ZnGaInO4 in P2/m, No. 10, O interstitial (O_i), Ga and Zn ordered in rows, charge -1, spin 1/2, about Cs symmetry, nucleus: O with 1 Ga at 1.96 Å and 3 In at 2.12 to 2.34 Å, 4.45 Å from the atom with the most spin
functional: r²SCAN on HSE06 geometries
remark: this charge is never the stable one; the state is in doubt; in a test radical the isotropic part was over 25% off the all-electron value
isotropic ¹⁷O hyperfine coupling a: -30.6 MHz
axial ¹⁷O hyperfine coupling b (A∥ = a + 2b): -12.4 MHz

free-standing (112) slab of tetragonal (P42/nmc) Hf0.5Zr0.5O2 with 8 cation layers, indexed using lattice parameters 3.6, 3.6 and 5.2 Å, alternating planes of hafnium and zirconium, uptake of 2 H2O per 37 Å² cell on each face
functional: r²SCAN on r²SCAN+rVV10 geometries
remark: not checked against measurements; it may have no barrier to the lower form; sensitive to the arrangement of H; only metastable
magnitude of the difference between its faces' vacuum levels: 0.00 eV

Co3ZrB2 in R-3m, No. 166, r2SCAN-relaxed structure
functional: HSE06
product ρλ of resistivity and mean free path (constant mean free path, along a): 32.6 ×10⁻¹⁶ Ω m²
product ρλ of resistivity and mean free path (constant mean free path, along c): 9.06 ×10⁻¹⁶ Ω m²
product ρλ of resistivity and mean free path (constant mean free path, from the conductivity's mean over directions): 17.5 ×10⁻¹⁶ Ω m²

H at the Σ9 (221)[1-10] symmetric tilt grain boundary in fcc Cu, interstitial, 2.61 solute atoms per nm²
functional: r²SCAN + Landauer transport
remark: this method missed its lab check on pure metals' clean boundaries
specific resistance added to the clean boundary's: 0.038 fΩ m²
specific resistance: 0.286 fΩ m²
mean electron reflection probability: 24.6 %
Landauer conductance per area: 0.8595 ×10¹⁵ S/m²

clean Si-Co-Si trilayer-terminated CoSi2(111), surface Co atom (bonded to 7 Si, and to Br of the adsorbate; 0.5 Å below the adsorbate-free surface's top heavy atom) beside adsorbed atomic Br, coverage = 0.91/nm2
functional: r²SCAN+rVV10
shortest bond length Co-Si: 2.30 Å
longest bond length Co-Si: 2.38 Å
bond length Co-Br (to the adsorbate): 2.51 Å

α-cristobalite SiO2(101) slab bearing 4.9 single silanols (≡Si-OH) per square nanometer of surface, band of the O-H stretch of weakly hydrogen-bonded OH bonded to Si (2 modes per cell) at the reacting site after the step O-H* + SiPh(OMe)3 → O-SiPh(OMe)2* + MeOH, in-plane cell area of 1.6 nm²
functional: r²SCAN+rVV10
remark: such values missed their lab check in r2SCAN+rVV10; the product may have lower forms; rough for a hydrogen-bonded group
anharmonic wavenumber (Morse estimate): 3543 cm-1

aqueous-phase deprotonation [In(NH3)3(H2O)3]³⁺ → [In(NH3)3(OH)(H2O)2]²⁺ + H⁺
functional: ωB97M-V/SMD//B3LYP-D4 with 12 explicit outer waters plus a DLPNO-CCSD(T) correction found without them
remark: the same calculation in ωB97M-V/SMD missed its lab check; the method's mean absolute error on like measurements is 1.9 log units
pKa at 25 °C: 3.2

polar orthorhombic (Pca21) ZrO2 with Y on 6.25% of the cation sites and compensating vacancies on 1.56% of the O sites, (001) film at -3% biaxial strain, one quasi-random Zr30Y2O63 cell, lowest unconstrained path found for polarization reversal in 32 formula units
functional: LDA
remark: not checked against measurements; the path passes a structure below both polar states
switching barrier: 25.9 meV per formula unit

GaP, P vacancy (VP), charge -1, atom: P with 4 Ga at 2.35 to 2.38 Å, 3.9 Å from the defect
functional: r2SCAN
remark: the vacancy's electrons may be shared out unevenly
Bader charge of P (ground state): -0.80 e
change in the Bader charge of P (from the perfect crystal): 0.00 e

fluorinated β-Ga2O3(010), with 11.6 F per nm², reaction Ga* + 3 F* + 2 NMe3(g) → Ga vacancy + GaF3(NMe3)2(g) at a top Ga atom (originally bonded to 3 F and 2 O), 1.37 nm² cell
functional: ωB97M-V//r²SCAN+rVV10
remark: not checked against measurements; the surface is metastable, as it has a lower form
overall reaction energy per atom removed: 1.83 eV

free pair of neutral tin and lanthanum atoms, lowest state found, E(AB) − E(A) − E(B)
functional: scalar-relativistic Hartree-Fock
remark: not checked against measurements
interaction energy (2.4 Å apart): 1.289 eV
interaction energy (2.6 Å apart): -0.086 eV

OH adsorbed on Si-terminated TaSi2(10-12)
functional: r²SCAN+rVV10//rev-vdW-DF2
remark: the same calculation in rev-vdW-DF2 missed its lab check
formation energy (against H2O(g) and H2(g)): -1.26 eV

a-InGaZnO (In:Ga:Zn = 2:1:1), In atom (bonded to 5 O and 1 H; to 6 O without the defect; 2.19 Å from the defect) at an O vacancy holding one H (charge +1; as H on metal; the missing O was bonded to 2 In and 2 Zn; nearest metals Zn at 2.0 Å, In at 2.2 Å, In at 2.2 Å, Zn at 2.5 Å and Zn at 3.5 Å)
functional: r2SCAN
remark: such values missed their lab check, which had only other elements; a learned potential made the glass
quadrupole coupling C_Q of ¹¹⁵In: -261 MHz
field-gradient asymmetry η: 0.63

the gas-phase reaction WCp2H2 → WCpH2 + Cp
functional: PBE0-D3(BJ)
remark: not checked against measurements; a ground state's spin is unsure
bond dissociation enthalpy at 298 K: 524.1 kJ/mol
reaction entropy at 298 K and 1 bar: 246 J/(mol K)

Zn12Sc in I4/mmm, No. 139, r2SCAN-relaxed structure
functional: r²SCAN + Boltzmann transport with a constant mean free path
remark: this method missed its lab check; the mean Hall coefficient's sign depends on the scattering that is assumed; the bands' parts of the mean Hall coefficient nearly cancel, so unequal scattering could change even its sign
ordinary weak-field Hall coefficient at 295 K (negative if electron-like) (field along a): -0.870 ×10⁻¹⁰ m³/C
ordinary weak-field Hall coefficient at 295 K (negative if electron-like) (field along c): 4.38 ×10⁻¹⁰ m³/C
ordinary weak-field Hall coefficient at 295 K (negative if electron-like) (averaged over directions): 0.879 ×10⁻¹⁰ m³/C

gas-phase dissociative ionization e⁻ + MoCl(NCMe) → MoCl⁺ + MeCN + 2 e⁻, NCMe: acetonitrile
functional: B2GP-PLYP-D3(BJ)//ωB97X-D3(BJ)
remark: not checked against measurements; a ground state's spin is unsure
thermochemical threshold energy at 0 K: 9.49 eV